Crystal	System	Functional	Remark	Uncorrected E_form of the added O (reference O2, 0 K) [eV]	Electron donation from the defect to the bottom electrode (BE) atoms by Bader partitioning	Bader electron transfer ΔN (defect → top-electrode atoms)	Bader charge of the added O [e]	Depth of the added O past the electrode's first metal plane [Å]
short-circuited Mo(110)/Hf0.5Zr0.5O2(001)/Mo(110) capacitor with a polar Pca2_1 film	8 cation planes thick, ordered alloy, bcc Mo strained to fit the film, abrupt single-domain model, polarization counted from cubic fluorite, polarized from bottom to top, with one added O atom in the bottom electrode, one per 79 Å², neutral cell	r2SCAN+rVV10	not checked against measurements	-1.95	-1.27	0.00	-1.14	0.87